F6 Rb3 Y1 (P2_1/c); CAM-B3LYP; bandgap calculated with CAM-B3LYP 11.52 eV